First-principles data

A Cu_{Pt} center (site 2 of 4) in trigonal intermetallic CaY3Pt8 [P3m1, trigonal] (1/24 substitution) was studied in r2SCAN+rVV10, where its density of states N(E) averaged over approximately EF ± 0.4 eV equals 0.560 states/eV per atom.
Hf2WAlGa2 [C2/m] was studied in r²SCAN, where its aggregate shear-wave velocity VS equals 2.939 km s⁻¹ and its elastic-constant Debye temperature TD equals 376.6 K.
Within PBEsol, a neutral Sn-on-S antisite (next to 3 In and 1 Sn) in MnSnIn4S8 [R3m] (28-atom cell) (remark: not the ground state) is found to have a mean outward displacement of first-shell atoms from the defect site of 0.152 angstrom and a largest host-atom relaxation distance of 0.448 angstrom.
the rhombohedral intermetallic MgYPd4Sn2(10-10) surface [R-3m, rhombohedral] (d_slab = 4.0 Å) was studied in HSE06, where its calculated band gap Eg equals 0.00 eV.
A Te_{I} center in monoclinic BaH4O2I2 [C2/c, monoclinic] (1/8 substitution) was studied in DD-r2SCANH, where its calculated max. energy gap near EF equals 2.783 eV, its calculated energy gap between occupied and unoccupied states equals 2.638 eV, its net spin magnetisation per cell equals 1 Bohr magnetons and its maximum spin magnetic moment on a single atom equals 0.463 Bohr magnetons.
Within HSE06, rhombohedral tungsten carbide (W4C3) [R-3m, rhombohedral] is found to have a calculated band gap Eg of 0.00 eV.
Within PET-MAD-S 1.6 (machine-learned potential), trigonal potassium rhodium selenide (KRhSe2) [P-3m1, trigonal] is found to have a lowest ω_opt(Γ) (< 0 if imaginary) of 100.2 cm^-1.
A Cd_{Zn} center in trigonal intermetallic FeZn2Al6 [P31m, trigonal] (1/12 substitution) was studied in LDA (remark: doubtful: it includes the strain energy of another functional's geometry), where its ΔE_sub equals 0.60 eV.
Within HSE06, hexagonal titanium manganese phosphide (Ti6MnP2) [P-62m, hexagonal] is found to have a calculated band gap Eg of 0.00 eV.
A Cu_{Ca} center (site 3 of 3) in breyite (CaSiO3) (1/6 substitution) was studied in MACE-MPA-0 (machine-learned potential), where its ΔE_sub equals 6.52 eV.
The (010) surface of AgIn5 [Cmmm] (13.1 Å film) was studied in r2SCAN-L, where its WF equals 4.13 eV.
A slab cut parallel to the (0001) plane of intermetallic Pt2Au (slab thickness ca. 14 Å, Miller indices {111} in the underlying cubic lattice, Ir substitution at the outermost Pt positions) was studied in LDA, where its density of states N(E) averaged over approximately EF ± 0.2 eV equals 1.696 states/eV per atom.
A V_{Ga}⁰ center (5-fold site) in tetragonal intermetallic SrRhGa3 [I4mm, tetragonal] (simulation box of 25 atoms) was studied in PBEsol, where its density of states N(E) averaged over approximately EF ± 0.4 eV equals 0.532 states/eV per atom.
Gd substituting for W in NiWO4 [P2/c] (1 in 4) was studied in TASK (remark: not the ground state; doubtful), where its net spin magnetisation per cell equals 12.09 Bohr magnetons.
The (010) face of orthorhombic niobium cobalt arsenide (NbCoAs) [Pnma, orthorhombic] (d_slab = 3.7 Å) was studied in PBEsol+DMFT, where its maximum PM-phase persistent d-shell moment equals 0.140 Bohr magnetons and its highest instantaneous on-site magnetic moment of the d electrons equals 1.742 Bohr magnetons.
An Ar_{i}⁰ center in monoclinic Sr2ZnAsBi [P21/m, monoclinic] (30-atom cell, chemical potentials of the pure elements) was studied in LDA (remark: doubtful: it includes the strain energy of another functional's geometry), where its ΔEf equals 1.18 eV.